DFT results

r2SCAN+rVV10 predicts that an antiparallel bilayer of CdI2-type ZnBr2 on PtSe2 with its upper layer shifted 7/12 of the cell's long diagonal from AbC CbA stacking (sites lettered from the bottom, anions in capitals, strained to a common lattice, AbC AcB is at 1/3) (remark: not checked against measurements) has an energy measured from that of the AbC AcB stacking sequence of 3.46 meV per unit cell, a d_int (distance between the layers' facing atomic planes) of 3.307 Å and a potential step (top vacuum minus bottom vacuum) of 140.3 mV.

DFT (PBEsol) gives the band of the scissor of NH2 bonded to Si (the lower in wavenumber of 2 such; one mode per cell) at the reacting site after the step N-H* + N-Hf(NH2)3* → (N)2Hf(NH2)2* + NH3 (earlier: HfCl4 binds at N-H and loses Cl as HCl, then NH3 replaces the grafted group's Cl with NH2, releasing HCl (three times)) on β-Si3N4(0001) with 6.0 NH2/nm² and 6.0 NH/nm² (1.5 nm² cell) (remark: not checked against measurements; the product may have lower forms) an infrared intensity per cell for polarization perpendicular to the surface of 25 km/mol.

HSE06 hybrid DFT gives the V_N + 2H defect close to the Si3N4/Si(001) interface (2.1 Å into the amorphous Si3N4 from interface 1) (remark: one site in one model; this method missed its lab check) an A_iso(29Si) of the atom with the highest spin population, q = 0 of -953.6 MHz.

r2SCAN+rVV10 predicts that the reaction Al-O + CH3OH → Al-OCH3 + H-O of one molecule with one Al-O bond in amorphous LaAlO3 (at one 1.78 Å bond picked for a low transition state and for a low product, with the attacked Al bonded to 4 O, and the leaving O to 3 Al and 1 La at angles of 91°, 92° and 175° to the bond) (remark: barely checked against measurements; a learned potential made the glass; other bonds change too; probably about 0.2 eV too low, to judge by coupled cluster on molecules; the search is unsure in glasses with a metal; the attacked bond doesn't fully break) has a transition state energy ETS (referenced to the free gas and pristine glass) of 0.46 eV and a barrier to reaction from the molecule's energetically most favourable state beside the bond of 0.41 eV.